Simulation summary

Q: What does PET-OMat-S (machine-learned potential) give for Ge2Si11C (Imm2)?
A: The formation energy is 0.13 eV/atom.

Task: estimate the r²SCAN+SOC result for RhAgCu2 (Pmm2, No. 25).
Answer: formation energy 0.14 eV/atom

Task: estimate the hybrid DFT (HSE06) result for La3Rh2ZnGa2 (Ima2, No. 46) (remark: doubtful: it includes the strain energy of another functional's geometry).
Answer: formation energy -0.69 eV/atom

Q: What does rev-vdW-DF2 give for InSeF (C2/m, No. 12)?
A: The formation energy is -1.39 eV/atom.

Q: What does r²SCAN+D3(BJ) give for C12Cl8N4Se2 (C2/m, No. 12)?
A: The formation energy is 0.26 eV/atom.

Q: What does DFT (r2SCAN) give for In2GaAlP4 (R3m)?
A: The formation energy is -0.46 eV/atom.

Task: estimate the vdW-DF-cx result for AgIn2Cl7 (R-3m, No. 166).
Answer: formation energy -0.93 eV/atom

Task: estimate the DFT (r2SCAN) result for BaRu2GeP (I4mm, No. 107).
Answer: formation energy -0.80 eV/atom

Q: What does rMS-RPBEl give for MgTi3Cu4 (R-3m, No. 166) (remark: doubtful: it includes the strain energy of another functional's geometry)?
A: The formation energy is -0.09 eV/atom.

Q: What does TM give for CrRuFeAl (F-43m, No. 216)?
A: The formation energy is -0.21 eV/atom.

Q: What does DFT-PBEsol give for Au4Ga (I-42m, No. 121)?
A: The formation energy is 0.02 eV/atom.

Task: estimate the r²SCAN+rVV10 result for SnMgSeTe (P63mc, No. 186).
Answer: formation energy -0.72 eV/atom

Q: What does MS-PBEl give for W2MnTe4Se2 (P3m1) (remark: not the ground state; doubtful: it includes the strain energy of another functional's geometry)?
A: The formation energy is -0.17 eV/atom.

Task: estimate the WC result for ordered Ga0.5Al0.5Sb (P-4m2, No. 115) (P-4m2 atomic arrangement with 22% mixed pairs) (remark: doubtful: it includes the strain energy of another functional's geometry).
Answer: formation energy -0.13 eV/atom

Q: What does DFT-PBEsol give for SrIr2Si2 (I4/mmm)?
A: The formation energy is -0.90 eV/atom.

Task: estimate the PET-OMAD-S (machine-learned potential) result for Cu4P3Se4 (P-1, No. 2).
Answer: formation energy -0.14 eV/atom

Q: What does vdW-DF-C09 give for C6Br3F3 (C2/c) (remark: doubtful: it includes the strain energy of another functional's geometry)?
A: The formation energy is -0.46 eV/atom.

Q: What does optB88-vdW give for CuInCl4 (C2/m, No. 12)?
A: The formation energy is -1.06 eV/atom.

Q: What does DFT-PBEsol give for TiNi3 (Pmmn)?
A: The formation energy is -0.46 eV/atom.
In experiments on TiNi3 (DO24, P63/mmc), the formation enthalpy is -140 kJ/mol.

Task: estimate the DFT-PBEsol result for Fe6PtPd (Fm-3m, No. 225).
Answer: formation energy 0.02 eV/atom

Task: estimate the DFT (r2SCAN) result for Nb4Ga2BC (P-31m, No. 162).
Answer: formation energy -0.60 eV/atom

Q: What does r²SCAN+D3(BJ) give for Ti3NbSe8 (P-6m2)?
A: The formation energy is -1.13 eV/atom.

Q: What does hybrid DFT (HSE06) give for Rb3FeH6 (Fm-3m, No. 225)?
A: The formation energy is -0.01 eV/atom.

Q: What does SevenNet-0 (machine-learned potential) give for Ca3SiO5 (I4/mcm, No. 140)?
A: The formation energy is -3.00 eV/atom.
Experiment gives Ca3SiO5 (phase not stated) a formation enthalpy of -2931 kJ/mol (298 K).